Simulation summary

A Zn atom (bonded to 4 O; to 5 O without the defect; 3.92 Å from the defect) at an O vacancy (charge +2; the missing O was bonded to 2 In and 2 Zn; nearest metals Zn at 1.9 Å, In at 1.9 Å, Zn at 2.0 Å, In at 2.5 Å and Zn at 3.0 Å) in a-InZnO (In:Zn = 1:2) was studied in LAK on r²SCAN geometries (remark: such values missed their lab check; a learned potential made the glass), where its ⁶⁷Zn NMR quadrupolar coupling parameter C_Q equals 27.3 MHz.
Within r2SCAN meta-GGA, a Zn atom (bonded to 4 O at 1.88 to 2.03 Å) in amorphous indium gallium zinc oxide with an atomic ratio of In:Ga:Zn = 2:1:3 (defect-free, quenched sample 5) (remark: such values missed their lab check; a learned potential made the glass) is found to have a ⁶⁷Zn NMR quadrupolar coupling parameter C_Q of 31.6 MHz and an EFG asymmetry parameter η of 0.63.
Within r2SCAN meta-GGA, a Zn atom (bonded to 4 O; 3.15 Å from the defect) at two interstitial H from a split H2 (charge 0; as one H on metal and a hydroxyl; the metals nearest to either H are Zn at 1.6 Å, Zn at 1.7 Å, Zn at 2.5 Å, Zn at 2.5 Å and In at 2.7 Å) in a-InZnO (In:Zn = 1:3) (remark: such values missed their lab check; a learned potential made the glass; includes a lasting rearrangement of the glass) is found to have a ⁶⁷Zn NMR quadrupolar coupling parameter C_Q of -12.4 MHz and an EFG asymmetry parameter η of 0.53.
A Zn atom (bonded to 4 O; 3.68 Å from the defect) at an O vacancy with one H 3.6 Å away (charge -1; as H on metal; the missing O was bonded to 4 Zn; the metals nearest to the vacant site are Zn at 1.6 Å, In at 1.6 Å, Zn at 1.9 Å, Zn at 3.3 Å and Zn at 3.5 Å) in amorphous indium gallium zinc oxide with an atomic ratio of In:Ga:Zn = 1:3:6 was studied in HSE06 on r²SCAN geometries (remark: such values missed their lab check; a learned potential made the glass; metals trap two of the electrons, and in HSE06 such forms are almost never as stable as charge +1), where its ⁶⁷Zn NMR quadrupolar coupling parameter C_Q equals 12.5 MHz.
A Zn atom (bonded to 4 O; 3.94 Å from the defect) at an O vacancy (charge 0; the missing O was bonded to 2 Ga and 1 Zn; nearest metals Ga at 1.4 Å, Zn at 1.7 Å, Ga at 1.8 Å, Zn at 3.3 Å and Ga at 3.5 Å) in a-GaZnO (Ga:Zn = 2:1) was studied in HSE06 on r²SCAN geometries (remark: such values missed their lab check; a learned potential made the glass), where its ⁶⁷Zn NMR quadrupolar coupling parameter C_Q equals 19.9 MHz.
A Zn atom (bonded to 4 O; 2.74 Å from the defect) at interstitial H (charge +1; as a hydroxyl; nearest metals Zn at 2.2 Å, Zn at 2.4 Å, Zn at 2.4 Å, Zn at 2.7 Å and In at 2.7 Å) in amorphous In-Zn oxide (In:Zn = 1:5) was studied in HSE06 on r²SCAN geometries (remark: such values missed their lab check; a learned potential made the glass; includes a lasting rearrangement of the glass), where its ⁶⁷Zn NMR quadrupolar coupling parameter C_Q equals 10.7 MHz.
A Zn atom (with a share of the trapped electrons; neighbours O at 1.92 and 2.07 Å; nearest metal Zn at 2.42 Å; 2.49 Å from the defect) at interstitial H (charge -1; as a hydroxyl; nearest metals Zn at 2.5 Å, Zn at 2.5 Å, Zn at 2.6 Å, Zn at 2.6 Å and Zn at 2.9 Å) in a-GaZnO (Ga:Zn = 1:5) was studied in r2SCAN meta-GGA (remark: such values missed their lab check; a learned potential made the glass; it may ionize in a larger cell; metals trap two of the electrons, and in HSE06 such forms are almost never as stable as charge +1; includes a lasting rearrangement of the glass), where its ⁶⁷Zn NMR quadrupolar coupling parameter C_Q equals 36.9 MHz and its EFG asymmetry parameter η equals 0.61.
A Zn atom (bonded to 4 O; 3.54 Å from the defect) at an O vacancy (charge 0; the missing O was bonded to 2 In, 1 Ga and 1 Zn; nearest metals Ga at 2.2 Å, Zn at 2.2 Å, In at 2.3 Å, In at 2.6 Å and In at 3.0 Å) in amorphous indium gallium zinc oxide with an atomic ratio of In:Ga:Zn = 2:1:1 was studied in HSE06 on r²SCAN geometries (remark: such values missed their lab check; a learned potential made the glass; includes a lasting rearrangement of the glass), where its ⁶⁷Zn NMR quadrupolar coupling parameter C_Q equals 19.1 MHz.
A Zn atom (bonded to 5 O at 1.97 to 2.17 Å) in a-GaZnO (Ga:Zn = 1:2) (defect-free, quenched sample 3) was studied in HSE06 on r²SCAN geometries (remark: such values missed their lab check; a learned potential made the glass), where its ⁶⁷Zn NMR quadrupolar coupling parameter C_Q equals 28.3 MHz.
Within r2SCAN meta-GGA, a Zn atom (bonded to 4 O; 3.32 Å from the defect) at an O vacancy holding one H (charge +1; as H on metal; the missing O was bonded to 3 In and 1 Zn; nearest metals Zn at 1.8 Å, In at 2.2 Å, In at 2.3 Å, In at 2.8 Å and In at 2.9 Å) in a-InZnO (In:Zn = 1:1) (remark: such values missed their lab check; a learned potential made the glass; the sign means little, as η is near 1) is found to have a ⁶⁷Zn NMR quadrupolar coupling parameter C_Q of -17.1 MHz and an EFG asymmetry parameter η of 0.93.
A Zn atom (bonded to 4 O at 1.96 to 2.03 Å) in amorphous InGaZnO4 (cooled at 3 K/ps) (defect-free, quenched sample 6) was studied in r2SCAN meta-GGA (remark: such values missed their lab check; a learned potential made the glass), where its ⁶⁷Zn NMR quadrupolar coupling parameter C_Q equals 8.1 MHz and its EFG asymmetry parameter η equals 0.51.
A Zn atom (neighbours O at 1.96, 1.98 and 2.00 Å; H at 1.64 Å; nearest metal Zn at 3.05 Å; 1.64 Å from the defect) at interstitial H (charge -1; as H on metal; nearest metals Zn at 1.6 Å, Zn at 1.8 Å, Zn at 3.0 Å, Zn at 3.6 Å and Ga at 3.7 Å) in amorphous indium gallium zinc oxide with an atomic ratio of In:Ga:Zn = 3:1:2 was studied in LAK on r²SCAN geometries (remark: such values missed their lab check; a learned potential made the glass; usually not the lowest form at this charge; includes a lasting rearrangement of the glass; the sign means little, as η is near 1), where its ⁶⁷Zn NMR quadrupolar coupling parameter C_Q equals -18.8 MHz and its EFG asymmetry parameter η equals 0.97.
A Zn atom (bonded to 4 O; 3.84 Å from the defect) at an O vacancy (charge 0; the missing O was bonded to 1 In, 1 Ga and 2 Zn; nearest metals Ga at 1.6 Å, Zn at 1.7 Å, In at 2.1 Å, Zn at 2.6 Å and Ga at 3.3 Å) in amorphous indium gallium zinc oxide with an atomic ratio of In:Ga:Zn = 1:1:4 was studied in r2SCAN meta-GGA (remark: such values missed their lab check; a learned potential made the glass), where its ⁶⁷Zn NMR quadrupolar coupling parameter C_Q equals -25.4 MHz and its EFG asymmetry parameter η equals 0.61.
Within HSE06 on r²SCAN geometries, a Zn atom (bonded to 4 O at 1.93 to 2.06 Å) in a-GaZnO (Ga:Zn = 1:1) (defect-free, quenched sample 6) (remark: such values missed their lab check; a learned potential made the glass) is found to have a ⁶⁷Zn NMR quadrupolar coupling parameter C_Q of -18.3 MHz.
A Zn atom (bonded to 4 O at 1.89 to 2.11 Å) in amorphous indium gallium zinc oxide with an atomic ratio of In:Ga:Zn = 3:2:1 (defect-free, quenched sample 8) was studied in r2SCAN meta-GGA (remark: such values missed their lab check; a learned potential made the glass), where its ⁶⁷Zn NMR quadrupolar coupling parameter C_Q equals -27.2 MHz and its EFG asymmetry parameter η equals 0.61.
Within HSE06 on r²SCAN geometries, a Zn atom (bonded to 4 O; 2.82 Å from the defect) at interstitial H (charge -1; as H on metal; nearest metals Ga at 1.7 Å, In at 1.9 Å, Zn at 2.8 Å, Zn at 2.9 Å and Zn at 3.2 Å) in amorphous indium gallium zinc oxide with an atomic ratio of In:Ga:Zn = 1:1:2 (remark: such values missed their lab check; a learned potential made the glass; usually not the lowest form at this charge) is found to have a ⁶⁷Zn NMR quadrupolar coupling parameter C_Q of -18.9 MHz.